{"formula": "Cu2SiSe3", "sg": "Imm2", "case": "(100) surface, 11.7 Å film", "xc": "HISS", "calculated direct band gap [eV]": 1.253}
{"formula": "Sb₂SSeI₂", "sg": "Pm, monoclinic", "case": "2D sheet, 3 monolayers", "xc": "PBEsol+D3(BJ)", "calculated direct band gap [eV]": 1.170}